First-principles data

Formula, Method, Shortest bond from adsorbate Ti to surface N [Å], Shortest bond from adsorbate Ti to surface Ti [Å], Shortest bond from adsorbate Cl to surface Ti [Å], Shortest bond from adsorbate N to surface Ti [Å], Ti-Cl bond length within the adsorbate [Å], Ti-N bond length within the adsorbate [Å]
TiNCl2 on the N/Ti-terminated (100) surface of TiN, rev-vdW-DF2, 1.99, 2.75, 2.64, 1.89, 2.35, 1.72